| compound | case | theory | remark | EB(Hf 4f7/2) (adsorbate-free surface E_vac = 0, calibrated to one experimental line) [eV] |
|---|---|---|---|---|
| amorphous HfO2 with 6.7 OH groups/nm² | Hf atom (in C7H11HfN; bonded to N and 5 C, and to 3 O of the surface) of the adsorbed product of the step O-H* + O-Hf(C5H5)(NMe2)2* → (O)2Hf(C5H5)(NMe2)* + HNMe2 (earlier: HfCp(NMe2)3 binds at O-H and loses NMe2 as HNMe2), θ = 0.84 nm⁻² | r2SCAN ΔSCF on r2SCAN+rVV10 geometries | its lab check passed, but had no case like this; one small patch, and a learned potential made the glass; its calibration, in a metal, may not carry over; the product may have lower forms; less sure for a transition metal in a compound | 20.58 |